Calculated properties

The reaction [C2H3O2]* + WF6 → F* + [C2H3O2]WF5* at a full inhibitor layer of acetic acid (bound by AcOH + OH* → C2H3O2* + H2O; 5.4 per nm²) on amorphous Al2O3 with 7.2 OH per nm² (1.11 nm² cell) was studied in HSE06-D3(BJ)//r2SCAN+rVV10 (remark: not checked against measurements; one patch of a glass that a learned potential made; other bonds change too; the reference layer relaxed to a lower form; the slab has a lower form), where its energy change of reaction from isolated reactants to adsorbed products equals 0.28 eV.

Within HSE06 + transition-state theory with a kT/h prefactor, near-interfacial V_O in an amorphous Al2O3/InGa3Zn2O8 bilayer, both layers amorphous (5.1 Å into the amorphous Al2O3 from interface 2, total charge 0, reaction: the O vacancy + H2 → 2 H on its cations) (remark: one path at one site in one model; not checked against measurements) is found to have a log10 kr (s⁻¹, ZPE-corrected, T = 125 °C) of -9.1 and a log10 kr (s⁻¹, ZPE-corrected, T = 400 °C) of 0.1.

Within rev-vdW-DF2, CH2C(C)CC(CH)CH2_ads on ruthenium (10-15) is found to have a shortest interfacial C–Ru bond, adsorbate C to surface Ru of 1.96 Å and a maximum C–C bond distance in the adsorbate of 1.47 Å.

Within G₀W₀@r2SCAN + r2SCAN relaxation energies, substitutional Cu on the Al site in YAl3N4 (Cm, #8) (ordered alloy, Wyckoff position 2a, coordinated by 4 N at an average distance of 1.96 Å) (remark: less sure for a partly filled d or f shell; the host's gap may be too narrow; a doubtful quasiparticle; not converged with the cell's size; not checked against measurements) is found to have a (0/-) charge transition level above the VBM of 1.03 eV.

Within BEEF-vdW on rev-vdW-DF2 geometries, an ordered monolayer of the thiol C12H10S (R-SH → RS* + ½ H2, R = biphenyl-4-yl) on bare (110)-oriented molybdenum surface (4.09 molecules/nm², 2 per cell) (remark: not checked against measurements) is found to have an average reaction energy per adsorbate (uncoated surface and gas as reference, negative = favourable) of -2.67 eV and a work function Φ of the uncoated substrate of 4.80 eV.

Within r2SCAN meta-GGA, a pair made of H at an interstitial site and substitutional Ga on the Al site in wurtzite aluminum nitride (charge +1, Cs symmetry, atom: the defect's H, with 1 N as neighbours) (remark: the structure may be metastable in r2SCAN) is found to have an ωE (stiffest axis, all other atoms clamped) of 3482 1/cm, a middle principal Einstein frequency of the atom with the rest of the lattice held fixed of 567 1/cm and a single-atom vibrational frequency in the softest direction with all other atoms frozen of 514 1/cm.

A C atom (bonded to H and 2 C; one of 3 alike) of intact adsorbed pyridine on SiO2 (amorphous, dried, strained and exposed Si, free OH: 1.4/nm²) (surface concentration Γ = 0.69 nm⁻²) was studied in r2SCAN ΔSCF on r2SCAN+rVV10 geometries (remark: its lab check passed, but had no case like this; one small patch, and a learned potential made the glass; the surface is metastable, as it has a lower form; less sure, as electrons probably drifted into a level that the hole pulls down), where its BE(C 1s) relative to E_vac of the surface prior to adsorption (single-line experimental calibration) equals 291.99 eV.

Within r2SCAN meta-GGA, an O atom (bonded to 1 In, 1 Ga and 2 Zn; 3.43 Å from the defect) at interstitial H (charge +1; as a hydroxyl; nearest metals Zn at 2.3 Å, In at 2.4 Å, In at 2.5 Å, Zn at 2.6 Å and In at 3.0 Å) in amorphous In-Ga-Zn oxide (In:Ga:Zn = 5:1:6) (remark: not checked against measurements; a learned potential made the glass; without the cell's charged background, about 0.2 eV higher per unit of positive charge; with the core hole its sign may differ) is found to have an initial-state oxygen 1s core-electron binding energy minus its mean value in the film without defects of 0.21 eV and a ΔEB(O 1s, initial state) with respect to the same site in the defect-free cell of 0.15 eV.

Within rev-vdW-DF2 on r2SCAN+rVV10 geometries, the reaction Si-CH3 + HCl → Si-Cl + CH4 of one molecule with one Si-CH3 bond in organosilicate glass (SiCOH) in porous form (methyl:Si = 2:3, cell formula Si27C18O45H54) (site-averaged over 3 representative bonds) (remark: the same calculation in r2SCAN+rVV10 missed its lab check on reaction energies; the glass is a bond-switching model) is found to have an energy change on reaction (starting from the free gas and the empty glass, by-product lost to the gas phase, negative if energetically favoured) of -0.94 eV.

The reaction SiH4(g) → SiH3* + H* (dissociative adsorption) at the two atoms of one dimer (bare Ge and bare Ge) on otherwise H-passivated Si(001)-2×1 surface (surface cell area 2.36 nm²) was studied in r2SCAN+rVV10, where its d_Si-Ge (new bond, final state) equals 2.37 Å and its d_H-Ge (new bond, final state) equals 1.54 Å.

Within DD-PBE0 on HSE06 geometries, interstitial O in monoclinic hafnium oxide (charge -1, spin 1/2, about C1 symmetry, nucleus: Hf with 8 O at 2.05 to 2.32 Å, 2.18 Å from the atom with the most spin) (remark: this charge is never the stable one; the isotropic part lacks core polarization) is found to have a Hf-177 isotropic HFCC of -20.4 MHz and a ¹⁷⁷Hf anisotropic hyperfine parameter b (A∥ = a + 2b) of -0.64 MHz.

the gas-phase dissociative ionization e⁻ + disilazane → NSi2H6 + H⁺ + 2 e⁻ was studied in ωB97M-V//ωB97X-D3(BJ) (remark: not checked against measurements), where its thermodynamic threshold energy at 0 K equals 18.11 eV.

the gas-phase dissociative electron attachment e⁻ + LaCl2(NEtMe) → LaCl2⁻ + NEtMe was studied in r2SCAN-D4//ωB97X-D3(BJ) (remark: not checked against measurements), where its thermodynamic threshold energy at 0 K equals 2.35 eV.

Within DFT-LDA, CaTiO3 (perovskite, 8 f.u. cell, 4 Hf in place of Ti) (one SQS supercell relaxed to zero stress, P1 symmetry, apc ≤ bpc ≤ cpc, monodomain, fixed-strain response at T = 0 K) (remark: the same calculation in r2SCAN+rVV10 missed its lab check; the cell is polar, so this may be a frozen ferroelectric's response; r2SCAN+rVV10 overestimates undoped CaTiO3's permittivity) is found to have an εr along a between E = −1 and +1 MV/cm of 56.5, a P(1 MV/cm) − P(0) along a in the stiffer sense of 4.66 μC/cm2, an energy storage density at 1 MV/cm along the a axis, in the stiffer sense of 2.30 J/cm³, a dielectric polarisation induced along a by a 1 MV cm⁻¹ field in the higher-permittivity sense of 5.17 μC/cm2 and an energy-storage density W at E = 1 MV/cm (E ∥ a, softer sense) of 2.64 J/cm³.

Within transition-state theory on r2SCAN+rVV10, Si/TiN(100) (single adatom, bare surface) (remark: this method missed its lab check on barriers) is found to have an adatom hop rate per path along the easy diffusion direction at 25 °C of 1.4e-05 s⁻¹, an adatom hop rate per path along the easy diffusion direction at 100 °C of 0.043 s⁻¹, an adatom hop rate per path along the easy diffusion direction at 250 °C of 420 s⁻¹ and an adatom hop rate per path along the easy diffusion direction at 400 °C of 68000 s⁻¹.

Within DFT (PBEsol), a random distribution of aluminum vacancies in scandium trialuminide (Pm-3m, #221) (Al-site fraction 8%, overall site fraction 5.8/100) is found to have a density of 2.96 g/cm³ and a (V − V_perfect)/V_perfect at equal number of lattice sites (uncertainty ≥ 0.5 pp) of -0.9 %.

dissociative electron attachment to gas-phase ReBr yielding Br⁻ and Re was studied in r2SCAN-D4//ωB97X-D3(BJ) (remark: not checked against measurements; a ground state's spin is unsure), where its thermodynamic threshold energy at 0 K equals -0.17 eV.

Within r2SCAN meta-GGA, an O vacancy near the interface of amorphous HfO2 on amorphous SiO2 (2.7 Å into the amorphous HfO2 from interface 1, at a site bonded to 3 Hf, Fermi level at the VBM of amorphous HfO2, against O2 molecules) (remark: one site in one model; not converged with the cell's size; not checked against measurements) is found to have a defect formation energy E_f for q = +1 of 3.18 eV.

Within r2SCAN meta-GGA, an O atom (bonded to 1 In, 1 Ga and 2 Zn; 2.88 Å from the defect) at an O vacancy (charge +2; the missing O was bonded to 1 In, 2 Ga and 1 Zn; nearest metals In at 2.2 Å, Zn at 2.4 Å, Ga at 2.5 Å, Ga at 2.8 Å and In at 3.1 Å) in amorphous InGaZnO4 (cooled at 3 K/ps) (remark: such values missed their lab check; a learned potential made the glass) is found to have a ¹⁷O quadrupolar coupling constant C_Q of -1.68 MHz and a quadrupolar asymmetry parameter ηQ of 0.72.

Vanadium (V, which isn't a vacancy) on Si's site in diamond cubic Si (Fd-3m) (charge 0, spin 1/2, about D2d symmetry, nucleus: Si with 3 Si at 2.35 Å and 1 V at 2.45 Å, 2.45 Å from the atom with the most spin, mean of 4 alike) was studied in r2SCAN on HSE06 geometries (remark: the ground state is unsure; sensitive to the k-mesh; the isotropic part lacks core polarization), where its ²⁹Si isotropic hyperfine coupling constant equals 65.3 MHz and its ²⁹Si dipolar hyperfine coupling T (A∥ = a_iso + 2T) equals 6.75 MHz.

Ga-doped m-Hf0.5Zr0.5O2 (P21/c), 6.25 cat% Ga, with 1.56% compensating O vacancies (εxx = εyy = 0% referred to the polar phase's (001) plane, this phase's own lowest-energy orientation, one SQS realization, Hf15Zr15Ga2O63) was studied in r2SCAN+rVV10 (remark: not checked against measurements), where its one third of the trace of the static dielectric tensor at fixed strain equals 18.5, its out-of-plane static permittivity at fixed strain, long axis along the film normal and twofold axis in plane equals 15.9, its mean high-frequency relative permittivity equals 4.70, its lowest principal static dielectric constant at constant strain equals 15.5, its intermediate principal low-frequency dielectric constant at constant strain, ionic plus electronic equals 19.8 and its largest principal low-frequency dielectric constant, clamped (fixed strain) equals 20.3.

Within DD-PBE0, an O vacancy in amorphous In-Ga-Zn oxide (In:Ga:Zn = 1:3:6) (154-atom sample no. 1) (remark: a learned potential made the glass; not checked against measurements) is found to have a CTL (+2/0) depth from the CBM, most stable site at each charge of 0.57 eV.

Within r2SCAN on PBEsol geometries, a random distribution of interstitial hydrogen in tungsten disilicide (I4/mmm, #139) (12.2 defects per 100 lattice sites) is found to have a DOS at EF of 0.21 states/(eV atom).

gaseous Pd(PMe3) (name: (trimethylphosphine)palladium) was studied in ωB97X-D3(BJ), where its ZPE equals 3.135 eV.